Ta₃Nb₂Te₄ (space group Cm) by MACE-MPA-0 (machine-learned potential) -> atomic volume 22 Å³/atom
BaV₂P₄O₁₄ (space group P1̄), F_O (site 5 of 7), sublattice concentration 1/28 by DFT (PBEsol) -> substitutional energy 1.0 eV
BaCaPt(100) slab (space group P4/nmm), 4.7 Å thin film by DFT (r2SCAN) -> specific surface energy 0.3 J m-2
AuGa (space group P6₃/mmc) by hybrid DFT (HSE06) (remark: doubtful: it includes the strain energy of another functional's geometry) -> enthalpy of formation -0.2 eV/atom
ZrTi₄Ir(100) slab (space group C2/m), 4.0 Å thin film by hybrid DFT (HSE06) (remark: doubtful: it includes the strain energy of another functional's geometry) -> specific surface energy 2.5 J m-2
ordered Ta₀.₁₂₅Nb₀.₈₇₅P (space group Cmm2), neutral Ta_Nb (site 3 of 4), 32-atom simulation cell, with respect to the elemental phases by DFT (r2SCAN) -> energy of formation 0.2 eV
ordered RbCd₀.₅Zn₀.₅F₃ (space group Fm3̄m), In_Cd, sublattice concentration 1/4 by DFT (LDA) (remark: doubtful) -> net spin magnetization integrated over the cell 0.381 Bohr magnetons, maximum site-projected spin moment 0.142 Bohr magnetons
MgHf₂S₄ (space group C2/m) by BLYP -> DOS near E_F (about ±0.2 eV) 0.404 states/eV per atom
ordered Hf₀.₈Zr₀.₂Se₂ (space group C2/m), 2D form, 2-layer by DFT (r2SCAN) -> E_vac − E_CBM 5.0 eV
W₃VS₆Se₂ (space group Imm2), neutral Se_W (next to 6 S), 24-atom supercell by TM -> DOS near E_F (about ±0.4 eV) 0.269 states/eV per atom
NbPd₂Al (space group P4/mmm), neutral Nb_Al, 32-atom simulation cell, with respect to the elemental phases by hybrid DFT (HSE06) (remark: doubtful: it includes the strain energy of another functional's geometry) -> energy of formation 2.9 eV
rhombohedral arsenic(III) telluride, P_Te (6-fold site), sublattice concentration 1/21 by v2-sregTM -> calculated max. energy gap near E_F 0.379 eV, calculated gap between the highest occupied and lowest unoccupied levels 0.000 eV [experiment: undoped As2Te3 (amorphous): optical gap 0.82 eV (298 K, Tauc extrapolation, optical absorption)]
LaV₆Sn₆ (space group P6/mmm), Sb_Sn (site 1 of 3), sublattice concentration 1/18 by DFT (r2SCAN) -> DOS near E_F (about ±0.4 eV) 0.598 states/eV per atom
Ti₅Al₂C₃ (space group R3̄m) by DFT (PBEsol) -> DOS near E_F (about ±0.4 eV) 0.351 states/eV per atom
TiMoN (space group I4₁md) by DFT (r2SCAN) -> atomic volume 12 Å³/atom
AgHg2AlTe4 (space group I-42m), Au substituting for Hg, 1 in 8 by PET-OMat-S (machine-learned potential) -> substitutional energy 0.4 eV